DFT results

According to r2SCAN+D3(BJ)-ATM, monoclinic Si4C3Ge [#6] (-1% biaxial strain in the (001) plane) has an average DOS within approximately ±0.2 eV of the Fermi level of 0.110 states/eV per atom. According to rev-vdW-DF2, tetragonal CuSnO2 [#99] (remark: doubtful: two programs disagree under rev-vdW-DF2) has an average DOS within approximately ±0.2 eV of the Fermi level of 0.434 states/eV per atom and a mean Fermi speed of 3.280 10⁵ m/s. At the LDA level, trigonal B3AlN2Sb2 [#156] shows an average DOS within approximately ±0.2 eV of the Fermi level of 0.197 states/eV per atom. According to PBEsol, hexagonal VNbC2 [#187] (-3% biaxial strain in the (0001) plane) has an average DOS within approximately ±0.2 eV of the Fermi level of 0.579 states/eV per atom, a mean Fermi speed of 3.532 10⁵ m/s, an energy difference ΔE with respect to the unstrained lattice of 28.98 meV per atom and a mean biaxial stress (tension positive) of -16.17 GPa. At the LDA level, monoclinic Ti3Cr3S [#8] shows an average DOS within approximately ±0.2 eV of the Fermi level of 0.775 states/eV per atom. When Pt (Fm-3m) is measured, the shear modulus is 64 GPa (approximate, depends on sample preparation), the Young's modulus is 173 GPa (fcc), the C11 is 346.7 GPa (single crystal, 300 K) and the C12 is 251 GPa (cubic, single crystal, 298 K). At the LDA level, Pt shows an average DOS within approximately ±0.2 eV of the Fermi level of 1.737 states/eV per atom, a mean Fermi speed of 4.408 10⁵ m/s, a Voigt–Reuss–Hill shear modulus of 67.88 GPa, a VRH-averaged elastic modulus E of 189.5 GPa, an elastic constant C11 of 373.5 GPa and an elastic constant C12 of 268.4 GPa. At the LAK level, tetragonal RuNiAl2 [#123] (+2% biaxial strain in the (110) plane) shows an average DOS within approximately ±0.2 eV of the Fermi level of 0.342 states/eV per atom and a mean Fermi speed of 5.332 10⁵ m/s. According to r2SCAN, monoclinic IrCoGeSi [#4] (-1% uniaxial strain along [001]) (remark: doubtful: the average over energy may be far from the value at the Fermi level itself, and can even change the other way) has an average DOS within approximately ±0.2 eV of the Fermi level of 0.311 states/eV per atom. According to r2SCAN, trigonal MoNb2N3 [#164] has an average DOS within approximately ±0.2 eV of the Fermi level of 0.512 states/eV per atom. According to PBE, tetragonal InLiO [#123] (at 2.5 GPa) has an average DOS within approximately ±0.2 eV of the Fermi level of 0.140 states/eV per atom. At the r2SCAN+rVV10 level, 1T-TiTe2 [P-3m1] shows an average DOS within approximately ±0.2 eV of the Fermi level of 0.398 states/eV per atom and a mean Fermi speed of 4.016 10⁵ m/s. According to PBE, tetragonal BaSrNb2O6 [#123] (remark: doubtful) has an average DOS within approximately ±0.2 eV of the Fermi level of 0.252 states/eV per atom.